Relaxed structures from a DFT study of a neutral Te atom on Sb's site in clean GaSb(110)

They can include metastable forms and reference structures, such as a clean host or a free molecule. Learned potentials proposed many of the starting structures, and made any amorphous part.

A slab (Ga54H12Sb53Te, net moment 1 μB), relaxed in r2SCAN+rVV10 with the first 24 atoms held:
120
Lattice="12.9505 0 0 0 12.2098 0 0 0 32.5" pbc="T T F"
H 2.158 3.586 6
H 6.475 3.586 6
H 10.792 3.586 6
H 2.158 9.691 6
H 6.475 9.691 6
H 10.792 9.691 6
H 0 0.906 6.122
H 4.317 0.906 6.122
H 8.634 0.906 6.122
H 0 7.011 6.122
H 4.317 7.011 6.122
H 8.634 7.011 6.122
Ga 0 0 7.404
Ga 4.317 0 7.404
Ga 8.634 0 7.404
Sb 2.158 4.579 7.404
Sb 6.475 4.579 7.404
Sb 10.792 4.579 7.404
Ga 0 6.105 7.404
Ga 4.317 6.105 7.404
Ga 8.634 6.105 7.404
Sb 2.158 10.684 7.404
Sb 6.475 10.684 7.404
Sb 10.792 10.684 7.404
Ga 2.158 2.964 9.506
Ga 6.475 2.965 9.508
Ga 10.792 2.965 9.508
Ga 2.158 9.07 9.507
Ga 6.476 9.07 9.507
Ga 10.792 9.07 9.507
Sb 0 1.44 9.584
Sb 4.317 1.44 9.584
Sb 8.634 1.44 9.583
Sb 0 7.546 9.583
Sb 4.317 7.546 9.582
Sb 8.633 7.545 9.584
Sb 2.159 4.485 11.68
Sb 6.475 4.484 11.683
Sb 10.792 4.485 11.683
Ga 0 6.01 11.722
Ga 4.317 6.011 11.719
Ga 8.633 6.01 11.724
Sb 2.158 10.59 11.683
Sb 6.476 10.589 11.682
Sb 10.792 10.588 11.683
Ga -0.001 12.114 11.723
Ga 4.318 12.115 11.725
Ga 8.634 12.115 11.723
Ga 2.159 2.96 13.845
Ga 6.475 9.066 13.85
Sb -0.001 1.436 13.867
Sb 4.318 1.435 13.871
Sb 8.634 1.436 13.868
Ga 6.475 2.962 13.853
Ga 10.792 2.963 13.851
Sb 0 7.54 13.868
Sb 4.317 7.539 13.863
Sb 8.633 7.538 13.872
Ga 2.16 9.066 13.85
Ga 10.791 9.065 13.85
Sb 2.16 4.482 16.012
Sb 6.475 4.481 16.024
Sb 10.792 4.483 16.022
Ga 0.002 6.007 16.015
Ga 4.318 6.011 16.013
Ga 8.632 6.008 16.023
Sb 2.158 10.589 16.018
Sb 6.477 10.589 16.017
Sb 10.791 10.588 16.017
Ga -0.001 12.113 16.015
Ga 4.318 12.113 16.021
Ga 8.634 12.116 16.016
Sb 4.319 1.434 18.174
Sb 8.635 1.431 18.17
Sb 12.948 1.429 18.169
Ga 2.157 2.955 18.177
Ga 6.478 2.961 18.198
Ga 10.792 2.959 18.192
Sb 0.002 7.546 18.16
Sb 4.318 7.542 18.16
Sb 8.63 7.541 18.172
Ga 2.165 9.072 18.19
Ga 6.472 9.072 18.189
Ga 10.789 9.066 18.185
Sb 2.164 4.498 20.33
Ga 4.33 6.026 20.319
Ga 8.63 6.014 20.323
Ga 12.941 6.009 20.301
Ga 4.323 12.12 20.329
Ga 8.634 12.112 20.32
Ga 12.946 12.097 20.311
Sb 6.474 4.481 20.368
Sb 10.786 4.474 20.367
Sb 2.165 10.579 20.37
Sb 6.478 10.576 20.37
Sb 10.786 10.565 20.368
Sb 0.024 7.588 22.441
Sb 12.933 1.436 22.473
Sb 4.349 1.471 22.492
Sb 8.609 1.462 22.473
Ga 2.155 2.942 22.47
Sb 4.327 7.504 22.499
Sb 8.62 7.54 22.496
Ga 10.78 2.983 22.579
Ga 6.479 3.069 22.624
Ga 2.223 9.096 22.586
Ga 6.447 9.083 22.58
Ga 10.778 9.085 22.591
Ga 12.831 5.591 24.105
Ga 8.599 5.544 24.206
Ga 0.006 11.644 24.161
Ga 4.322 11.666 24.169
Ga 8.631 11.664 24.151
Te 2.148 4.385 24.721
Ga 4.43 5.997 24.698
Sb 10.776 4.24 24.946
Sb 2.168 10.372 24.934
Sb 6.478 10.373 24.924
Sb 10.789 10.376 24.929
Sb 6.466 4.251 24.994

A slab (Ga54H12Sb53Te, net moment 1 μB), relaxed in r2SCAN+rVV10 with the first 24 atoms held:
120
Lattice="12.9505 0 0 0 12.2098 0 0 0 32.5" pbc="T T F"
H 2.158 3.586 6
H 6.475 3.586 6
H 10.792 3.586 6
H 2.158 9.691 6
H 6.475 9.691 6
H 10.792 9.691 6
H 0 0.906 6.122
H 4.317 0.906 6.122
H 8.634 0.906 6.122
H 0 7.011 6.122
H 4.317 7.011 6.122
H 8.634 7.011 6.122
Ga 0 0 7.404
Ga 4.317 0 7.404
Ga 8.634 0 7.404
Sb 2.158 4.579 7.404
Sb 6.475 4.579 7.404
Sb 10.792 4.579 7.404
Ga 0 6.105 7.404
Ga 4.317 6.105 7.404
Ga 8.634 6.105 7.404
Sb 2.158 10.684 7.404
Sb 6.475 10.684 7.404
Sb 10.792 10.684 7.404
Ga 2.158 2.965 9.508
Ga 6.476 2.965 9.508
Ga 10.792 2.965 9.508
Ga 2.158 9.07 9.506
Ga 6.476 9.07 9.506
Ga 10.792 9.07 9.507
Sb 0 1.44 9.584
Sb 4.317 1.44 9.584
Sb 8.634 1.44 9.584
Sb 0 7.545 9.584
Sb 4.317 7.546 9.581
Sb 8.634 7.545 9.584
Sb 2.158 4.484 11.683
Sb 6.476 4.484 11.683
Sb 10.792 4.485 11.683
Ga 0 6.011 11.723
Ga 4.317 6.009 11.718
Ga 8.634 6.011 11.723
Sb 2.158 10.589 11.681
Sb 6.476 10.589 11.681
Sb 10.792 10.589 11.683
Ga -0.001 12.115 11.724
Ga 4.317 12.115 11.724
Ga 8.634 12.115 11.724
Ga 2.158 9.065 13.846
Ga 6.476 9.065 13.846
Sb -0.001 1.436 13.869
Sb 4.317 1.435 13.87
Sb 8.635 1.436 13.869
Ga 2.158 2.961 13.852
Ga 6.476 2.961 13.852
Ga 10.792 2.963 13.851
Sb 4.317 7.539 13.861
Sb 8.635 7.539 13.871
Sb 12.949 7.539 13.87
Ga 10.792 9.068 13.852
Sb 2.156 4.479 16.023
Sb 6.478 4.479 16.023
Sb 10.792 4.476 16.025
Ga 4.317 6.001 16.004
Ga 8.636 6.006 16.019
Ga 12.948 6.006 16.019
Sb 2.157 10.592 16.01
Sb 6.477 10.592 16.01
Sb 10.792 10.592 16.02
Ga 0 12.119 16.021
Ga 4.317 12.116 16.021
Ga 8.634 12.119 16.021
Sb 4.317 7.555 18.138
Sb 0.003 1.43 18.179
Sb 4.317 1.441 18.172
Sb 8.631 1.43 18.179
Ga 2.158 2.967 18.202
Ga 6.476 2.967 18.202
Ga 10.792 2.957 18.201
Sb 8.638 7.537 18.168
Sb 12.946 7.537 18.168
Ga 2.15 9.067 18.172
Ga 6.484 9.067 18.172
Ga 10.792 9.069 18.188
Ga 4.317 5.965 20.228
Ga 8.645 6.009 20.317
Ga 12.939 6.009 20.316
Sb 2.168 10.587 20.339
Sb 6.465 10.587 20.339
Ga 4.317 12.142 20.335
Ga 8.639 12.112 20.334
Ga 12.945 12.112 20.334
Sb 2.144 4.473 20.386
Sb 6.489 4.473 20.386
Sb 10.792 4.459 20.38
Sb 10.792 10.569 20.368
Sb 0.02 1.463 22.482
Sb 4.317 1.492 22.489
Sb 8.613 1.463 22.482
Te 4.317 7.5 22.45
Sb 8.638 7.527 22.491
Sb 12.946 7.527 22.491
Ga 2.125 9.117 22.549
Ga 6.509 9.117 22.549
Ga 2.165 3.048 22.648
Ga 6.469 3.048 22.648
Ga 10.792 2.974 22.605
Ga 10.792 9.095 22.592
Ga -0.001 11.65 24.141
Ga 8.634 11.65 24.141
Ga 4.317 11.671 24.136
Ga 0.012 5.535 24.213
Ga 8.622 5.535 24.213
Ga 4.317 5.905 24.749
Sb 10.792 4.261 24.941
Sb 2.176 10.35 24.903
Sb 6.457 10.35 24.903
Sb 10.792 10.378 24.936
Sb 2.171 4.297 24.977
Sb 6.463 4.296 24.977

A slab (Ga54H12Sb53Te, net moment 1 μB), relaxed in r2SCAN+rVV10 with the first 24 atoms held:
120
Lattice="12.9505 0 0 0 12.2098 0 0 0 32.5" pbc="T T F"
H 2.158 3.586 6
H 6.475 3.586 6
H 10.792 3.586 6
H 2.158 9.691 6
H 6.475 9.691 6
H 10.792 9.691 6
H 0 0.906 6.122
H 4.317 0.906 6.122
H 8.634 0.906 6.122
H 0 7.011 6.122
H 4.317 7.011 6.122
H 8.634 7.011 6.122
Ga 0 0 7.404
Ga 4.317 0 7.404
Ga 8.634 0 7.404
Sb 2.158 4.579 7.404
Sb 6.475 4.579 7.404
Sb 10.792 4.579 7.404
Ga 0 6.105 7.404
Ga 4.317 6.105 7.404
Ga 8.634 6.105 7.404
Sb 2.158 10.684 7.404
Sb 6.475 10.684 7.404
Sb 10.792 10.684 7.404
Ga 2.158 2.965 9.509
Ga 6.476 2.966 9.508
Ga 10.791 2.966 9.508
Ga 2.158 9.07 9.507
Ga 6.475 9.07 9.508
Ga 10.792 9.07 9.508
Sb 0 1.441 9.583
Sb 4.317 1.441 9.583
Sb 8.634 1.44 9.583
Sb 0 7.545 9.582
Sb 4.317 7.545 9.582
Sb 8.634 7.546 9.582
Sb 2.158 4.485 11.686
Sb 6.477 4.485 11.684
Sb 10.79 4.485 11.684
Ga -0.001 6.009 11.72
Ga 4.318 6.009 11.72
Ga 8.634 6.014 11.723
Sb 2.158 10.589 11.683
Sb 6.475 10.589 11.683
Sb 10.792 10.589 11.683
Ga 0 12.114 11.721
Ga 4.317 12.114 11.721
Ga 8.634 12.115 11.722
Sb 4.319 1.434 13.867
Sb 8.634 1.429 13.87
Sb 12.948 1.434 13.867
Ga 2.158 2.954 13.851
Ga 6.478 2.96 13.851
Ga 10.789 2.96 13.851
Sb -0.001 7.542 13.862
Sb 4.318 7.542 13.862
Sb 8.634 7.544 13.867
Ga 2.158 9.067 13.852
Ga 6.475 9.071 13.854
Ga 10.792 9.071 13.854
Sb 2.158 4.5 16.011
Sb 6.481 4.479 16.02
Sb 10.786 4.479 16.02
Ga 4.33 6.008 16.005
Ga 8.634 6.013 16.014
Ga 12.937 6.008 16.005
Sb 2.158 10.589 16.02
Sb 6.472 10.586 16.027
Sb 10.795 10.586 16.027
Ga 0.003 12.117 16.016
Ga 4.314 12.117 16.016
Ga 8.634 12.111 16.021
Ga 2.158 2.913 18.124
Sb 0.007 7.545 18.143
Sb 4.309 7.545 18.144
Sb 4.335 1.427 18.179
Sb 8.634 1.425 18.17
Sb 12.933 1.427 18.179
Ga 6.486 2.963 18.193
Ga 10.781 2.963 18.193
Sb 8.634 7.534 18.162
Ga 2.158 9.079 18.197
Ga 6.48 9.065 18.2
Ga 10.787 9.065 18.2
Ga 8.634 6.005 20.316
Ga 4.396 6.05 20.314
Ga 12.871 6.051 20.314
Ga 4.32 12.085 20.319
Ga 8.633 12.1 20.323
Ga 12.948 12.086 20.319
Sb 6.487 4.436 20.391
Sb 10.78 4.436 20.391
Te 2.158 4.456 20.384
Sb 2.158 10.561 20.383
Sb 6.48 10.558 20.381
Sb 10.787 10.558 20.381
Sb 4.346 1.414 22.472
Sb 8.634 1.412 22.488
Sb 12.921 1.414 22.473
Sb 0.009 7.527 22.496
Sb 4.307 7.527 22.495
Sb 8.634 7.523 22.478
Ga 6.491 2.983 22.636
Ga 10.776 2.984 22.636
Ga 2.158 9.091 22.609
Ga 6.478 9.074 22.601
Ga 10.79 9.074 22.6
Ga 2.159 2.882 22.717
Ga 4.336 5.454 24.089
Ga 8.633 5.479 24.111
Ga 12.932 5.454 24.088
Ga 0 11.572 24.108
Ga 4.318 11.571 24.108
Ga 8.633 11.557 24.099
Sb 6.471 10.336 24.947
Sb 10.796 10.338 24.946
Sb 2.159 4.277 24.955
Sb 6.483 4.251 24.972
Sb 10.784 4.252 24.972
Sb 2.159 10.349 24.954

A slab (Ga54H12Sb53Te, net moment 1 μB), relaxed in r2SCAN+rVV10 with the first 24 atoms held:
120
Lattice="12.9505 0 0 0 12.2098 0 0 0 32.5" pbc="T T F"
H 2.158 3.586 6
H 6.475 3.586 6
H 10.792 3.586 6
H 2.158 9.691 6
H 6.475 9.691 6
H 10.792 9.691 6
H 0 0.906 6.122
H 4.317 0.906 6.122
H 8.634 0.906 6.122
H 0 7.011 6.122
H 4.317 7.011 6.122
H 8.634 7.011 6.122
Ga 0 0 7.404
Ga 4.317 0 7.404
Ga 8.634 0 7.404
Sb 2.158 4.579 7.404
Sb 6.475 4.579 7.404
Sb 10.792 4.579 7.404
Ga 0 6.105 7.404
Ga 4.317 6.105 7.404
Ga 8.634 6.105 7.404
Sb 2.158 10.684 7.404
Sb 6.475 10.684 7.404
Sb 10.792 10.684 7.404
Ga 2.158 2.965 9.509
Ga 6.475 2.965 9.509
Ga 10.792 2.965 9.507
Ga 2.158 9.07 9.507
Ga 6.476 9.07 9.507
Ga 10.792 9.073 9.51
Sb 0 1.44 9.583
Sb 4.317 1.44 9.584
Sb 8.634 1.44 9.583
Sb -0.001 7.546 9.583
Sb 4.317 7.546 9.583
Sb 8.634 7.546 9.583
Sb 2.157 4.483 11.686
Sb 6.477 4.483 11.686
Sb 10.792 4.481 11.682
Ga 4.317 6.004 11.719
Ga 8.635 6.008 11.719
Ga 12.949 6.008 11.719
Sb 2.157 10.592 11.68
Sb 6.476 10.592 11.68
Sb 10.792 10.592 11.686
Ga 0 12.12 11.726
Ga 4.317 12.116 11.724
Ga 8.634 12.12 11.726
Ga 2.146 9.064 13.843
Ga 6.487 9.064 13.843
Sb 0.001 1.435 13.874
Sb 4.317 1.435 13.871
Sb 8.633 1.435 13.874
Ga 2.161 2.964 13.859
Ga 6.473 2.964 13.859
Ga 10.792 2.962 13.854
Sb 8.639 7.535 13.864
Sb 12.945 7.535 13.864
Sb 4.317 7.554 13.855
Ga 10.792 9.07 13.855
Ga 4.317 5.961 15.946
Sb 2.143 4.47 16.046
Sb 6.491 4.47 16.046
Sb 10.792 4.471 16.027
Ga 8.641 6.007 16.012
Ga 12.943 6.007 16.012
Sb 2.162 10.595 16.002
Sb 6.472 10.595 16.002
Sb 10.792 10.579 16.028
Ga 4.317 12.125 16.027
Ga 8.641 12.117 16.026
Ga 12.943 12.117 16.026
Te 4.317 7.549 18.148
Sb 4.317 1.423 18.183
Sb 8.637 1.423 18.177
Sb 12.948 1.423 18.177
Ga 2.157 2.945 18.225
Ga 6.476 2.945 18.225
Ga 10.792 2.954 18.206
Sb 8.642 7.51 18.173
Sb 12.942 7.51 18.173
Ga 2.08 9.123 18.191
Ga 6.554 9.123 18.191
Ga 10.792 9.065 18.206
Ga 8.637 5.984 20.336
Ga 12.947 5.984 20.336
Ga 4.317 12.111 20.342
Ga 8.639 12.084 20.32
Ga 12.945 12.084 20.32
Sb 2.145 4.44 20.404
Sb 6.489 4.44 20.404
Sb 10.792 4.445 20.385
Ga 4.317 5.935 20.422
Sb 10.792 10.546 20.389
Sb 2.168 10.56 20.4
Sb 6.466 10.56 20.4
Sb 0 1.4 22.48
Sb 4.317 1.446 22.495
Sb 8.633 1.4 22.48
Sb 4.317 7.532 22.505
Sb 8.637 7.516 22.489
Sb 12.947 7.516 22.489
Ga 10.792 2.945 22.599
Ga 2.151 9.059 22.615
Ga 6.482 9.059 22.615
Ga 10.792 9.062 22.619
Ga 2.142 2.978 22.651
Ga 6.491 2.978 22.651
Ga 4.317 5.433 24.06
Ga 0.003 5.481 24.143
Ga 8.631 5.482 24.143
Ga 4.317 11.606 24.132
Ga 8.644 11.574 24.128
Ga 12.94 11.574 24.128
Sb 10.792 4.224 24.932
Sb 2.161 10.344 24.945
Sb 6.473 10.344 24.945
Sb 2.161 4.26 24.975
Sb 6.473 4.26 24.975
Sb 10.792 10.321 24.969

A slab (Ga54H12Sb53Te, net moment 1 μB), relaxed in r2SCAN+rVV10 with the first 24 atoms held:
120
Lattice="12.9505 0 0 0 12.2098 0 0 0 32.5" pbc="T T F"
H 2.158 3.586 6
H 6.475 3.586 6
H 10.792 3.586 6
H 2.158 9.691 6
H 6.475 9.691 6
H 10.792 9.691 6
H 0 0.906 6.122
H 4.317 0.906 6.122
H 8.634 0.906 6.122
H 0 7.011 6.122
H 4.317 7.011 6.122
H 8.634 7.011 6.122
Ga 0 0 7.404
Ga 4.317 0 7.404
Ga 8.634 0 7.404
Sb 2.158 4.579 7.404
Sb 6.475 4.579 7.404
Sb 10.792 4.579 7.404
Ga 0 6.105 7.404
Ga 4.317 6.105 7.404
Ga 8.634 6.105 7.404
Sb 2.158 10.684 7.404
Sb 6.475 10.684 7.404
Sb 10.792 10.684 7.404
Ga 2.158 2.964 9.509
Ga 6.476 2.965 9.509
Ga 10.792 2.965 9.508
Ga 2.157 9.07 9.507
Ga 6.477 9.07 9.507
Ga 10.792 9.072 9.509
Sb -0.001 1.44 9.584
Sb 4.317 1.44 9.586
Sb 8.634 1.44 9.584
Sb -0.001 7.545 9.584
Sb 4.317 7.548 9.58
Sb 8.635 7.545 9.584
Sb 2.157 4.482 11.686
Sb 6.477 4.482 11.686
Sb 10.792 4.481 11.685
Ga 4.317 6.004 11.712
Ga 8.635 6.009 11.723
Ga 12.949 6.009 11.723
Sb 2.156 10.592 11.681
Sb 6.477 10.592 11.681
Sb 10.792 10.591 11.686
Ga -0.001 12.12 11.728
Ga 4.317 12.116 11.728
Ga 8.635 12.12 11.727
Sb 4.317 7.555 13.846
Ga 2.146 9.065 13.845
Ga 6.488 9.065 13.845
Sb 0 1.435 13.877
Sb 4.317 1.434 13.876
Sb 8.633 1.435 13.877
Ga 2.16 2.964 13.859
Ga 6.473 2.964 13.859
Ga 10.792 2.964 13.858
Sb 8.639 7.534 13.871
Sb 12.945 7.535 13.871
Ga 10.792 9.071 13.857
Ga 4.317 5.966 15.938
Sb 2.145 4.47 16.045
Sb 6.489 4.47 16.045
Sb 10.792 4.47 16.036
Ga 8.64 6.007 16.022
Ga 12.944 6.007 16.022
Sb 2.162 10.596 16.005
Sb 6.472 10.596 16.005
Sb 10.792 10.582 16.029
Ga 4.317 12.128 16.036
Ga 8.64 12.12 16.034
Ga 12.944 12.12 16.034
Te 4.316 7.548 18.143
Sb -0.001 1.422 18.191
Sb 4.317 1.428 18.194
Sb 8.634 1.422 18.192
Ga 2.157 2.953 18.23
Ga 6.476 2.953 18.23
Ga 10.792 2.955 18.219
Sb 8.64 7.512 18.184
Sb 12.944 7.512 18.184
Ga 2.084 9.126 18.197
Ga 6.549 9.126 18.197
Ga 10.792 9.064 18.203
Ga 8.638 12.085 20.338
Ga 12.946 12.086 20.338
Sb 2.151 4.463 20.401
Sb 6.483 4.463 20.401
Sb 10.792 4.457 20.394
Ga 4.317 5.973 20.442
Ga 8.637 5.998 20.356
Ga 12.947 5.998 20.356
Sb 10.792 10.546 20.386
Sb 2.174 10.564 20.407
Sb 6.459 10.564 20.407
Ga 4.317 12.129 20.362
Sb 0.011 1.428 22.483
Sb 8.622 1.428 22.484
Sb 4.317 1.486 22.507
Sb 0.002 7.527 22.516
Sb 8.631 7.526 22.516
Ga 10.792 2.954 22.608
Sb 4.317 7.515 22.558
Ga 2.168 9.059 22.625
Ga 6.465 9.058 22.625
Ga 10.792 9.065 22.619
Ga 2.148 3.026 22.66
Ga 6.486 3.025 22.661
Ga 0.014 5.517 24.217
Ga 8.619 5.517 24.218
Ga 8.642 11.629 24.164
Ga 12.942 11.629 24.164
Ga 4.316 11.661 24.164
Ga 4.315 5.718 24.474
Sb 10.792 4.236 24.942
Sb 2.163 10.37 24.946
Sb 6.471 10.371 24.946
Sb 2.173 4.269 24.997
Sb 6.46 4.269 24.997
Sb 10.792 10.346 24.961

A slab (Ga54H12Sb53Te, net moment 1 μB), relaxed in r2SCAN+rVV10 with the first 24 atoms held:
120
Lattice="12.9505 0 0 0 12.2098 0 0 0 32.5" pbc="T T F"
H 2.158 3.586 6
H 6.475 3.586 6
H 10.792 3.586 6
H 2.158 9.691 6
H 6.475 9.691 6
H 10.792 9.691 6
H 0 0.906 6.122
H 4.317 0.906 6.122
H 8.634 0.906 6.122
H 0 7.011 6.122
H 4.317 7.011 6.122
H 8.634 7.011 6.122
Ga 0 0 7.404
Ga 4.317 0 7.404
Ga 8.634 0 7.404
Sb 2.158 4.579 7.404
Sb 6.475 4.579 7.404
Sb 10.792 4.579 7.404
Ga 0 6.105 7.404
Ga 4.317 6.105 7.404
Ga 8.634 6.105 7.404
Sb 2.158 10.684 7.404
Sb 6.475 10.684 7.404
Sb 10.792 10.684 7.404
Ga 2.158 2.965 9.509
Ga 6.476 2.965 9.508
Ga 10.791 2.966 9.508
Ga 2.158 9.07 9.507
Ga 6.475 9.07 9.507
Ga 10.792 9.069 9.507
Sb -0.001 1.441 9.583
Sb 4.317 1.441 9.585
Sb 8.634 1.44 9.584
Sb 0 7.545 9.584
Sb 4.317 7.546 9.58
Sb 8.633 7.545 9.584
Sb 2.159 4.485 11.685
Sb 6.477 4.484 11.684
Sb 10.79 4.486 11.684
Ga -0.001 6.01 11.724
Ga 4.318 6.009 11.716
Ga 8.633 6.014 11.726
Sb 2.158 10.589 11.682
Sb 6.476 10.59 11.682
Sb 10.792 10.588 11.683
Ga -0.001 12.114 11.721
Ga 4.317 12.114 11.723
Ga 8.635 12.115 11.723
Ga 2.158 2.953 13.849
Sb 4.319 1.433 13.871
Sb 8.635 1.429 13.871
Sb 12.947 1.435 13.867
Ga 6.479 2.959 13.851
Ga 10.789 2.962 13.85
Sb 0 7.541 13.87
Sb 4.318 7.541 13.856
Sb 8.633 7.543 13.874
Ga 2.159 9.067 13.85
Ga 6.474 9.071 13.853
Ga 10.792 9.07 13.855
Sb 2.16 4.497 16.01
Sb 6.479 4.475 16.021
Sb 10.785 4.479 16.021
Ga 4.33 6.01 16.001
Ga 8.63 6.012 16.024
Ga 12.94 6.005 16.016
Sb 2.157 10.589 16.019
Sb 6.474 10.588 16.025
Sb 10.795 10.585 16.028
Ga 0.002 12.118 16.018
Ga 4.314 12.117 16.024
Ga 8.635 12.112 16.024
Ga 2.158 2.916 18.13
Sb 4.311 7.541 18.142
Sb 4.335 1.429 18.19
Sb 8.633 1.421 18.18
Sb 12.932 1.425 18.185
Ga 6.488 2.969 18.203
Ga 10.781 2.964 18.195
Sb 0.012 7.54 18.16
Sb 8.628 7.532 18.177
Ga 2.166 9.08 18.196
Ga 6.473 9.069 18.199
Ga 10.787 9.056 18.197
Ga 8.628 6.016 20.339
Ga 4.399 6.088 20.342
Ga 12.873 6.058 20.338
Ga 4.319 12.111 20.345
Ga 8.635 12.096 20.332
Ga 12.947 12.084 20.325
Sb 10.777 4.447 20.388
Te 2.165 4.477 20.376
Sb 6.479 4.455 20.391
Sb 2.164 10.569 20.38
Sb 6.472 10.566 20.379
Sb 10.789 10.552 20.374
Sb 8.617 1.443 22.478
Sb 12.944 1.442 22.46
Sb 4.342 1.481 22.484
Sb 0.023 7.539 22.525
Sb 8.618 7.534 22.51
Ga 10.781 2.97 22.622
Sb 4.304 7.48 22.563
Ga 2.199 9.077 22.593
Ga 6.435 9.058 22.586
Ga 10.789 9.06 22.593
Ga 2.158 2.96 22.743
Ga 6.491 3.047 22.666
Ga 0.003 11.646 24.149
Ga 8.631 11.633 24.145
Ga 0.011 5.512 24.21
Ga 8.61 5.524 24.213
Ga 4.319 11.665 24.155
Ga 4.329 5.869 24.675
Sb 2.164 10.378 24.928
Sb 6.466 10.36 24.922
Sb 10.797 10.362 24.926
Sb 2.186 4.301 24.992
Sb 6.453 4.286 24.997
Sb 10.787 4.251 24.952

A slab (Ga54H12Sb53Te, net moment 0.9 μB), relaxed in r2SCAN+rVV10 with the first 24 atoms held:
120
Lattice="12.9505 0 0 0 12.2098 0 0 0 32.5" pbc="T T F"
H 2.158 3.586 6
H 6.475 3.586 6
H 10.792 3.586 6
H 2.158 9.691 6
H 6.475 9.691 6
H 10.792 9.691 6
H 0 0.906 6.122
H 4.317 0.906 6.122
H 8.634 0.906 6.122
H 0 7.011 6.122
H 4.317 7.011 6.122
H 8.634 7.011 6.122
Ga 0 0 7.404
Ga 4.317 0 7.404
Ga 8.634 0 7.404
Sb 2.158 4.579 7.404
Sb 6.475 4.579 7.404
Sb 10.792 4.579 7.404
Ga 0 6.105 7.404
Ga 4.317 6.105 7.404
Ga 8.634 6.105 7.404
Sb 2.158 10.684 7.404
Sb 6.475 10.684 7.404
Sb 10.792 10.684 7.404
Ga 2.159 2.964 9.51
Ga 6.475 2.964 9.51
Ga 10.792 2.965 9.511
Ga 2.144 9.07 9.508
Ga 6.489 9.07 9.508
Ga 10.792 9.076 9.513
Sb 0 1.435 9.589
Sb 4.317 1.438 9.587
Sb 8.633 1.435 9.589
Sb 8.64 7.54 9.586
Sb 12.944 7.54 9.586
Sb 4.317 7.562 9.578
Sb 2.138 4.469 11.706
Sb 6.495 4.469 11.706
Sb 10.792 4.469 11.697
Ga 4.317 5.956 11.658
Ga 8.645 6.011 11.728
Ga 12.939 6.011 11.728
Sb 2.163 10.592 11.68
Sb 6.471 10.592 11.68
Sb 10.792 10.581 11.696
Ga 4.317 12.127 11.738
Ga 8.64 12.119 11.739
Ga 12.944 12.119 11.739
Sb 4.317 1.425 13.893
Sb 8.637 1.423 13.893
Sb 12.947 1.423 13.893
Ga 2.157 2.947 13.881
Ga 6.477 2.947 13.881
Ga 10.792 2.959 13.881
Te 4.317 7.528 13.884
Sb 8.648 7.51 13.894
Sb 12.936 7.51 13.894
Ga 2.075 9.123 13.877
Ga 6.559 9.123 13.877
Ga 10.792 9.077 13.881
Sb 2.138 4.459 16.052
Sb 6.495 4.459 16.052
Sb 10.792 4.464 16.059
Ga 4.317 5.944 16.136
Ga 8.643 6.004 16.07
Ga 12.941 6.004 16.07
Sb 2.165 10.58 16.076
Sb 6.468 10.58 16.076
Sb 10.792 10.574 16.061
Ga 4.317 12.119 16.057
Ga 8.638 12.109 16.053
Ga 12.947 12.109 16.053
Sb 0.001 1.416 18.21
Sb 4.317 1.421 18.214
Sb 8.632 1.416 18.21
Ga 10.792 2.947 18.241
Ga 2.158 2.95 18.249
Ga 6.475 2.95 18.249
Sb 4.317 7.542 18.224
Sb 8.639 7.523 18.22
Sb 12.945 7.523 18.22
Ga 10.792 9.061 18.246
Ga 2.146 9.055 18.254
Ga 6.487 9.055 18.254
Sb 2.158 4.458 20.422
Sb 6.475 4.458 20.422
Sb 10.792 4.452 20.42
Ga 4.317 5.992 20.377
Ga 8.636 5.992 20.377
Ga 12.948 5.992 20.377
Sb 2.158 10.564 20.427
Sb 6.476 10.565 20.426
Sb 10.792 10.561 20.426
Ga 4.317 12.101 20.372
Ga 8.635 12.101 20.372
Ga 12.949 12.101 20.373
Sb 0.001 1.434 22.532
Sb 4.317 1.435 22.532
Sb 8.632 1.434 22.532
Sb 0 7.538 22.535
Sb 4.317 7.539 22.535
Sb 8.634 7.538 22.534
Ga 10.792 2.978 22.65
Ga 2.159 2.982 22.652
Ga 6.475 2.982 22.652
Ga 2.158 9.084 22.653
Ga 6.475 9.084 22.653
Ga 10.792 9.086 22.654
Ga 0.002 5.547 24.244
Ga 8.631 5.547 24.244
Ga 0 11.658 24.247
Ga 4.317 11.656 24.244
Ga 8.634 11.658 24.247
Ga 4.317 5.569 24.269
Sb 2.162 4.253 24.995
Sb 6.472 4.253 24.995
Sb 10.792 4.254 24.992
Sb 2.158 10.36 24.994
Sb 6.475 10.36 24.994
Sb 10.792 10.36 24.995
